Simulation summary

compound & symmetry & functional & result \\
\hline
ordered Ba$_{0.5}$Ca$_{0.5}$CuAs & No. 164 & DFT-r2SCAN & ε″ (interband, 3 eV) 13; ε″ (interband, 5 eV) 6.0 \\
Cs2Sc2ZrS6 & C2/m & r²SCAN+rVV10 & 11 component of the elastic stiffness tensor in Voigt notation 93.1 GPa; 12 component of the elastic stiffness tensor in Voigt notation 27.5 GPa; 13 component of the elastic stiffness tensor in Voigt notation 17.9 GPa; 22 component of the elastic stiffness tensor in Voigt notation 96.1 GPa; 23 component of the elastic stiffness tensor in Voigt notation 20.0 GPa; 33 component of the elastic stiffness tensor in Voigt notation 80.2 GPa \\
ScHf2Ru4Al & R-3m & DFT-r2SCAN & real part of the dielectric function at 633 nm 8.4; imaginary part of the dielectric constant at a wavelength of 633 nm 12 \\
FrLiHgPo$_{2}$ & No. 67 & r²SCAN+rVV10 & 5d orbital population per Hg atom (occupied states) 9.9; occupied Hg 5d band center relative to the valence band maximum -6.79 eV; 6p orbital population per Po atom (occupied states) 5.0; occupied Po 6p band center relative to the valence band maximum -1.16 eV \\